TM predicts that orthorhombic Ba1 Bi2 Pd1 (Cmcm) has a density of states within about 0.2 eV of the Fermi energy of 0.354 states/eV per atom.
r2SCAN gives trigonal Mn4 Nb1 W1 (P-3m1) an elastic modulus C33 of 451.9 GPa, an elastic modulus C44 of 78.77 GPa, a Poisson's ratio (Voigt–Reuss–Hill average) of 0.363, a longitudinal wave speed cL in a polycrystal of 6.105 km s⁻¹, a transverse wave speed cT in a polycrystalline solid of 2.828 km s⁻¹ and a Debye temperature from elastic constants of 408.4 K.
PBEsol predicts that Y3Rh2PtIn3 (P-62m) (remark: doubtful) has a density of states within about 0.2 eV of the Fermi energy of 0.604 states/eV per atom.
r2SCAN predicts that MoRu4Ge3 (I4/mmm) has a ΔHf of -0.1 eV atom⁻¹.
r2SCAN gives tetragonal Al8 Cu4 Np1 (I4/mmm) a density of states within about 0.4 eV of the Fermi energy of 0.410 states/eV per atom, a near-EF spin polarization of 44.10 % and a largest single-site spin moment (m_max) of 3.753 μ_B.
PBEsol gives Na2ScCoO4 (P2/m) an atomic volume of 10 A^3/atom.
LDA gives hexagonal Al3 Mn1 Ni2 Y3 (P-62m) (UUD spin structure) (remark: doubtful) an energy difference ΔE with respect to the FM-initialised solution of -12.56 meV per Mn atom.
r2SCAN+D3(BJ) gives triclinic C18H8B2N4O4 (P-1) a wavenumber of the lowest-lying optical phonon at the Brillouin zone centre (negative if imaginary) of 38.04 cm^-1.
rVV10+SOC gives A-type cerous oxide ((11-20) biaxial strain, ε = -4.5%) a net magnetization of 0.4 μ_B/atom.
r2SCAN gives monoclinic Al1 Au8 Zn2 (C2/m) ((100) biaxial strain, ε = -3%) (remark: doubtful) an E(ε) − E(0) of 9.567 meV per atom.
LDA predicts that Mg5PbSSe5 (R3) has a directionally averaged hole effective mass (harmonic mean) of 1.196 m0, a G_Hill of 10.92 GPa, an E_Hill of 30.31 GPa, an elastic modulus C11 of 64.07 GPa and an elastic modulus C12 of 45.19 GPa.
PBEsol predicts that rhombohedral Bi1 Th1 (R-3m) (uniaxially strained by +2% along [0001], zero transverse strain) has a mean nearest-neighbour (NN) spacing of 3.399 Å, a minimum distance from Bi to its nearest neighbors of 3.399 Å and a largest Bi–ligand distance in the first coordination shell of 3.627 Å.
r2SCAN gives ScAg2InS4 (P2/m) (on the lattice of ScAg2BiS4) an E_onset (α = 10 μm⁻¹) of 2.009 eV, a reflectance at 589 nm of 30.98 %, an index of refraction n for 589 nm light of 3.422, an optical extinction coefficient at a wavelength of 589 nm of 0.527, an index of refraction n for 193 nm light of 1.626 and an optical extinction coefficient at a wavelength of 193 nm of 1.665.
PET-OMat-S (machine-learned potential) gives orthorhombic Ag1 Sc1 Se4 Zr1 (Imma) a bulk elastic modulus of 59 GPa.
HSE06 gives rhombohedral Co2 Lu4 Ni1 Zn1 (R-3m) an atomic volume of 18 A^3/atom.
PBEsol predicts that orthorhombic Ag3 Pt3 Ru2 (Pmm2) has a ΔHf of 0.3 eV atom⁻¹.
mBJ gives In2AlAs3 (Cm) a directionally averaged hole effective mass (harmonic mean) of 0.251 m0.
r2SCAN gives tetragonal Al3 Ni1 Pt1 Rh1 (P4mm) (uniaxial strain ∥ [110]: -2.4%) a lattice parameter along the a axis of 2.895 Å, a cell parameter along the c axis of 9.352 Å, a theoretical density of 9.276 g/cm³, a mean nearest-neighbour (NN) spacing of 2.524 Å, a minimum distance from Pt to its nearest neighbors of 2.640 Å and a largest Pt–ligand distance in the first coordination shell of 3.226 Å.
As measured, Mg0.5Zn0.5O (alloy) has a band gap of 4.5 eV (film). HSE06@PBE predicts that orthorhombic ordered Mg0.5Zn0.5O (Pna2_1) has a calculated band gap of 3.9 eV.
CHGNet 0.3.0 (machine-learned potential) gives trigonal Cr1 O8 Rb1 S2 (P-3) an atomic volume of 15 A^3/atom.
HISS gives trigonal Al3 Ni5 (P3m1) (remark: doubtful: the cell isn't fully relaxed) a calculated band gap of 0.0 eV.
vdW-DF-C09 predicts that cubic Ca1 Co1 H6 Na1 (F-43m) has an electron effective mass of 0.66 m0.
LDA gives rhombohedral ordered Mg0.25Hg0.75S0.5Se0.5 (R3m) ((0001) biaxial strain, ε = -1%) an atomic volume of 25 A^3/atom.
PBEsol gives Fe2Si (P-3m1) (+1% biaxial strain in the (0001) plane) an E(ε) − E(0) of 3.378 meV per atom and an average in-plane stress (σxx + σyy)/2 (tensile > 0) of 5.316 GPa.